DFT results

thallium mercury chloride TlHgCl3 (space group Pnma), (100) slab, 9.1 Å slab by r2SCAN → surface formation energy 0.2 J/m2
CuSc6TeSe (space group P-6) by rMS-RPBEl → cell volume per atom 21 Å³ per atom
delta-WN (space group P-6m2) by vdW-DF2 → density of states within about 0.4 eV of the Fermi energy 0.537 states/eV per atom
lanthanum vanadium nitride La3V2N6 (space group I4/mmm), (101) slab, 11.4 Å slab by r2SCAN+SOC → computed E_gap 0.0 eV
CoAgCu5 (space group P1), Pd substituting for Cu (next to 1 Ag, 1 Co and 10 Cu), 1 in 20 by PBEsol → ΔE_sub -0.3 eV
Na2MoF6 (space group P-31m) by PBEsol → density of states within about 0.4 eV of the Fermi energy 0.463 states/eV per atom, spin polarisation of the electronic states near the Fermi level 100 %, largest atomic spin magnetic moment 1.246 μB
Ru6IrAg (space group P4/mmm), neutral Ag vacancy, 32-atom cell by r2SCAN → density of states within about 0.4 eV of the Fermi energy 1.217 states/eV per atom
tetragonal barium titanium oxide (space group P4mm), scandium substitutional on barium (ScBa), 1 of 8 replaced by r2SCAN → unit-cell edge length a 3.965 angstrom, lattice constant c 4.123 angstrom, ⟨d⟩ from the doped site to its 12 NNs 2.720 angstrom, atomic volume change ΔΩ/Ω_0 -0.122 %
CoNi2Zn intermetallic (space group R-3m), (10-10) slab, 3.6 Å slab by HSE06 → density of states within about 0.2 eV of the Fermi energy 0.326 states/eV per atom, spin polarisation of the electronic states near the Fermi level -9.32 %, largest atomic spin magnetic moment 2.257 μB
PtSnS2Te2 (space group Imm2), antimony substitutional on tellurium (SbTe) (next to 2 Pt and 1 Sn), 1 of 8 replaced by optB88-vdW → density of states within about 0.4 eV of the Fermi energy 0.246 states/eV per atom
V4N2PAs (space group P-6m2) by PBEsol+DMFT → largest long-lived d-shell local moment in the paramagnetic state 0.308 μB, largest equal-time local magnetic moment of any d shell 1.837 μB
Zr3Hf5N8O4 (space group Imm2) by PBEsol (remark: doubtful: it relaxed to a cell whose proportions differ from the given one's by over 8%) → reciprocal of the direction-averaged inverse hole effective mass 0.558 m_0, G_Hill 41.46 GPa, aggregate Young's modulus Y (VRH) 114.6 GPa, ω_max(Γ) of the simulation cell 854.9 cm^-1, energy relative to the composition-weighted average of Hf2N2O and Zr2N2O in their I4/mmm forms 0.586 meV atom⁻¹, VRH Poisson's ratio 0.382
rubidium nickel oxide Rb4NiO4 (space group C2/m), (010) slab, 6.3 Å slab by r2SCAN → EA 0.6 eV
ZrTi3Nb3 intermetallic, slab model of the (001) surface, roughly 15 angstroms thick, using the ordered phase's crystallographic axes, outermost zirconium atoms replaced by scandium by HSE06 → computed E_gap 0.0 eV
Ru2CoAl3 intermetallic (space group P4/mmm), neutral ruthenium vacancy (VRu), 24-atom cell, chemical potentials of the pure elements by rSCAN (remark: doubtful: it includes the strain energy of another functional's geometry) → formation energy E_f 1.4 eV
MgTiPd (space group P4/nmm), Ta substituting for Ti, 1 in 8 by r2SCAN → unit-cell edge length a 3.163 angstrom, lattice constant c 10.09 angstrom, ⟨d⟩ from the doped site to its 14 NNs 2.944 angstrom, atomic volume change ΔΩ/Ω_0 0.371 %
tantalum iridium oxide TaIrO4 (space group C2/m) by HSE06 → computed E_gap 2.8 eV
Ti2NbIn (space group Fm-3m), Zr substituting for Ti, 1 in 16 by PBEsol → ΔE_sub 0.2 eV
Pb2STe (space group P-1) by r2SCAN → unit-cell edge length a 4.412 angstrom, unit cell dimension b 7.601 angstrom, lattice constant c 7.705 angstrom
calcium yttrium nickel arsenide CaYNi2As2 (space group P6_3/mmc) by r2SCAN+rVV10 → density of states within about 0.4 eV of the Fermi energy 0.499 states/eV per atom
LaNiPt3Ga6 intermetallic (space group P-6m2) by SevenNet-0 (machine-learned potential) → second-order elastic constant C44 25.05 GPa, ω_max(Γ) of the simulation cell 182.9 cm^-1, energy relative to the composition-weighted average of LaPt4Ga6 and LaNi4Ga6 in their P-6m2 forms -11.93 meV atom⁻¹, VRH Poisson's ratio 0.414, longitudinal acoustic velocity (polycrystalline average) 3.706 km/s, transverse wave speed c_T in a polycrystalline solid 1.418 km/s
SnPtSSe3 (space group Cm), sheet, 1 layer by vdW-DF2 → computed E_gap 0.8 eV
PrTeCl (space group P4/nmm) by HSE06 → computed E_gap 0.9 eV
Ba2SeH2 (space group I4/mmm) by LDA → B_0 45 GPa